ordered Nb₂W₀.₅Mo₂.₅ (110) surface (space group P4/mmm, #123), film thickness 9.0 Å
functional: vdW-DF3-opt2
remark: doubtful: it includes the strain energy of another functional's geometry
E_surf: 2.95 J/m²

Ti₅Mo₃ (110) surface (space group P4/mmm, #123), film thickness 4.5 Å
functional: GGA-PBEsol
E_surf: 2.23 J/m²

Sr₃Al₂Ge₄ (110) surface (space group C2/m, #12), film thickness 15.8 Å
functional: MACE-MPA-0+D3(BJ) (machine-learned potential)
E_surf: 0.90 J/m²

Zr₆PtPd (100) surface (space group I4/mmm, #139), film thickness 4.7 Å
functional: r2SCAN+D3(BJ)-ATM
remark: doubtful: it includes the strain energy of another functional's geometry
E_surf: 1.77 J/m²

SrCo₂GeN (100) surface (space group Cmcm, #63), film thickness 3.9 Å
functional: GGA-PBEsol
E_surf: 1.44 J/m²

Li₂SrAg₂P₂ (101̄1) surface (space group R3̄m, #166), film thickness 3.7 Å
functional: HSE
remark: doubtful: it includes the strain energy of another functional's geometry
E_surf: 0.92 J/m²

Ag2CuIn4 (space group C2/m), (001) surface, 10.5 Å film
functional: HSE03
remark: doubtful: it includes the strain energy of another functional's geometry
E_surf: 0.61 J/m²

Hf₂IrSi₂ (100) surface (space group Immm, #71), film thickness 3.8 Å
functional: PET-MAD-S 1.6 (machine-learned potential)
E_surf: 2.60 J/m²

YSbS₃ (010) surface (space group P2₁/m, #11), film thickness 8.1 Å
functional: PET-OMAD-S (machine-learned potential)
E_surf: 0.56 J/m²

BaCu₂P₄ (010) surface (space group Fddd, #70), film thickness 12.6 Å
functional: r2SCAN+SOC
remark: doubtful: it includes the strain energy of another functional's geometry
E_surf: 0.76 J/m²

VW (110) surface (space group P4/nmm, #129), film thickness 8.7 Å
functional: r²SCAN
E_surf: 3.11 J/m²

CoVS₃ (100) surface (space group P2₁/m, #11), film thickness 17.5 Å
functional: GAM
remark: doubtful: it includes the strain energy of another functional's geometry
E_surf: 0.44 J/m²

Y₄AgZn (110) surface (space group P4/mmm, #123), film thickness 12.5 Å
functional: r²SCAN
E_surf: 1.00 J/m²

ordered Mg₀.₂Zn₀.₈Se (100) surface (space group I4̄, #82), film thickness 18.0 Å
functional: PET-OMat-S (machine-learned potential)
E_surf: 0.62 J/m²

Ba₂N (dibarium nitride) (space group R3̄m, #166), (101̄1) slab, film thickness 10.1 Å
functional: PET-MAD-S 1.6 (machine-learned potential)
E_surf: 0.31 J/m²

PdAu₃In₂ (100) surface (space group C2/m, #12), film thickness 17.8 Å
functional: GGA-PBEsol
E_surf: 1.13 J/m²